{"formula": "an O vacancy with added S near the interface of amorphous La2O3 on amorphous SiO2", "case": "0.5 Å into the amorphous La2O3 from interface 1", "xc": "HISS", "remark": "one site in one model; a nearby site is lower; a lower state of another sort isn't counted; a lower structure may be missing; includes a wider rearrangement of the stack; not checked against measurements", "binding energy (positive if bound) relative to a free S atom (charge +2 before and after) [eV]": 5.21, "binding energy (positive if bound) relative to a free S atom (Fermi level at the VBM of amorphous La2O3) [eV]": 5.21}